The band of the C-C stretch of CH bonded to two C and Ru (mixed with the bend of CH bonded to two C and Ru; the higher in wavenumber of 2 such; 2 modes per cell) at the reacting site after the step RuCp2 → Ru(C5H5)* + C5H5* on W(110) (clean) (1.1 nm² cell) was studied in rev-vdW-DF2 (remark: not checked against measurements; the product may have lower forms), where its IR intensity per cell with the field normal to the surface equals 0.2 km/mol. one O2 molecule on free-standing monolayer 1H-MoS2 with a vacancy of one Mo and three of its S neighbours (cut from the upper face) (dissociated and chemisorbed) was studied in r2SCAN+rVV10 (remark: the defect has reconstructed, with an atom moved to another site; one such state, which may not be the lowest), where its calculated electronic bandgap at the Gamma point (periodic sheet, 77 atoms) equals 0.48 eV. Within PBEsol ΔSCF on r2SCAN+rVV10 geometries, an O atom (in Cl2MoO2; bonded to Mo, and to Sn of the surface) of reacted MoO2Cl2 (turned into Cl2FMoO2 (with F from the slab, on F and Sn)) on fluorinated (110) surface of rutile SnO2 with 4.7 terminal and 4.7 bridging F atoms per nm² (coverage 0.78 per nm²) (remark: its lab check passed, but had no case like this; other products may be lower) is found to have an O 1s BE (vs. E_vac of the adsorbate-free surface, one-point calibration to experiment) of 537.23 eV and an O 1s CLS relative to the substrate component of -1.29 eV. Within DFT (r2SCAN), an O atom (bonded to 4 In at 2.08 to 2.31 Å) in amorphous In-Ga oxide (In:Ga = 3:1) (defect-free, quenched sample 5) (remark: such values missed their lab check; a learned potential made the glass) is found to have a ¹⁷O quadrupole coupling constant (C_Q) of -1.51 MHz and an EFG asymmetry parameter η of 0.82. Within r2SCAN+rVV10, a single Ru adatom on bare rutile TiO2(110) (remark: this method missed its lab check on metal adatoms; may depend on the cell and k-mesh; depends on the slab's thickness; one such structure, met by chance) is found to have an atomic adsorption energy with respect to the isolated atom, once incorporated into or reconstructing the surface of -2.887 eV. Within r2SCAN+rVV10, a bilayer of MoSiGeN4 (N-Si-N-Mo-N-Ge-N from the bottom) on MoSiGeN4 (N-Ge-N-Mo-N-Si-N from the bottom) with its upper layer shifted 1/6 of the cell's long diagonal from AbBcBbA AcCbCcA stacking (sites lettered from the bottom, anions in capitals, AbBcBbA BaAcAaB is at 1/3) (remark: not checked against measurements) is found to have a relative energy with respect to AbBcBbA BaAcAaB stacking of 61.12 meV per unit cell and a vdW gap d_vdW (atomic plane to atomic plane) of 3.220 Å. The reaction H2(g) + CH3* → H* + CH4(g) (exchange with a surface group; the molecule's H atom bonds to the surface group's C atom, and the rest of the molecule stays on the surface) at a surface Ga atom on otherwise clean GaAs(001) with the c(4×4)α reconstruction (a neighbouring As bears H, the dimer is the middle one of its block, 1.28 nm² cell) was studied in RPBE//r2SCAN+rVV10 (remark: not checked against measurements), where its activation energy from the adsorbed state equals 1.80 eV, its reverse activation energy from the adsorbed products equals 1.37 eV and its max(Ej − Ei) over all states i and later states j of the reaction path, including the desorbed state equals 1.84 eV. the transition state for diffusion of P into the Si-terminated tetragonal WSi2(112) surface (1.2 P atoms/nm², between its most stable site up to 2.15 Å deep and that 2.15 to 4.3 Å deep) was studied in rev-vdW-DF2 (remark: the saddle leads to a state with a displaced host atom), where its maximum atomic displacement d_max in the host equals 1.09 Å and its E_strain(host) equals 5.14 eV. The reaction Si-O + HCl → Si-Cl + H-O of one molecule with one Si-O bond in low-density SiO2 glass (at one 1.62 Å bond picked for a low transition state, with the attacked Si bonded to 4 O, and the leaving O to 2 Si at an angle of 129° to the bond) was studied in transition-state theory on r2SCAN+rVV10 (remark: not checked against measurements; the glass is a bond-switching model; the attacked bond doesn't fully break; no tunnelling or back reaction), where its common logarithm of the preexponential factor A in s⁻¹ (T = 900 °C, zero-point contribution included) equals 11.6. Within r2SCAN ΔSCF on r2SCAN+rVV10 geometries, a Si atom (bonded to 3 H and N) of intact adsorbed SiH3(NMe2) on amorphous HfO2 with 6.7 OH groups/nm² (coverage 0.84 per nm²) (remark: not checked against measurements; one small patch, and a learned potential made the glass) is found to have a core-level Si 2p3/2 binding-energy shift (relative to Si bonded to 3 H and N in gaseous SiH3(NMe2)) of -0.78 eV, an initial-state part of the Si 2p3/2 shift (relative to Si bonded to 3 H and N in gaseous SiH3(NMe2)) of 0.47 eV and a final-state (screening) part of the Si 2p3/2 shift (relative to Si bonded to 3 H and N in gaseous SiH3(NMe2)) of -1.25 eV. the equilibrium [Sb(OH)6]⁻ + C2H2O4 ⇌ [Sb(C2O4)(OH)4]⁻ + 2 H2O in aqueous solution (ligand, in any protonation state: oxalate) was studied in DLPNO-CCSD(T)/CBS//B3LYP-D4 plus ωB97M-V/SMD solvation with no outer waters (remark: not checked against measurements, and ωB97M-V/SMD's mean absolute error on binding constants is 9.3 log units), where its common logarithm of the reaction equilibrium constant at 25 °C equals 12.1. The band of the symmetric Si-C stretch of CH3 bonded to Si (mixed with the Al-N stretch of NH bonded to Al and Si; Si-N stretch of NH bonded to Al and Si; the lower in wavenumber of 2 such; one mode per cell) at the reacting site after the step N-H* + SiMe3(NMe2) → N-SiMe3* + HNMe2 on AlN(10-10), with one NH2 on each top Al and one H on each top N (0.9 nm² cell) was studied in rev-vdW-DF2 (remark: not checked against measurements; the product may have lower forms; less sure, as it couples to atoms that were held), where its IR intensity per cell with the field normal to the surface equals 2.9 km/mol. Within DD-PBE0 on HSE06 geometries, the Mg(Ga)–Mg(Ga) center in monoclinic Ga2O3 (charge 0, spin 1, on the Ga site with 4 O at a mean 1.84 Å and the Ga site with 6 O at a mean 2.00 Å, about C1 symmetry, nucleus: Mg with 6 O at 2.01 to 2.13 Å, part of the defect, 2.08 Å from the atom with the most spin) is found to have a CQ(²⁵Mg) of -4.56 MHz and a site spin magnetisation (Voronoi-cell integration) of -0.004 electrons. The etch step I(g) → I (on its neighbour Si), with the surface's Si-Si (the named bond) parted, and Si-H formed (the first reaction of I• near the Si-Si dimer bond of (*Si)2(*SiH)SiI) on Si(100)-(2×1), with one H on each dimer atom (1.18 nm² cell) was studied in rev-vdW-DF2//r2SCAN+rVV10 (remark: r2SCAN+rVV10 missed its lab check on barriers; a barrierless path may exist; another bond may react more easily; semilocal DFT tends to lower or remove radicals' barriers; the etchant has already bound at the start; the saddle may be that of another motion; without the halogen atom's spin-orbit coupling), where its ETS relative to the separated reactants equals -0.66 eV. The band of the symmetric Mo-N stretch of N bonded to C and three Mo (mixed with the motion of the slab's own bonds; one mode per cell) at the reacting site after the step NMe2* → NMe* + CH3* (earlier: NMe2 is adsorbed alone) on Mo(110) (clean) (1.1 nm² cell) was studied in r2SCAN+rVV10 (remark: not checked against measurements; the product may have lower forms), where its IR intensity per cell with the field normal to the surface equals 0.0 km/mol. Within DFT (r2SCAN), the Be(Si)–O(C) center in 4H-SiC (in its lowest form at each charge) (remark: not checked against measurements) is found to have a lowest principal elastic dipole moment at charge 0 (positive sign: defect expands the lattice) of -7.1 eV, a second-largest principal component of the elastic dipole tensor for charge state 0 (positive if the defect expands the lattice) of -6.2 eV and a largest eigenvalue of the defect force-dipole tensor at charge 0 (positive when the defect expands the lattice) of 2.0 eV.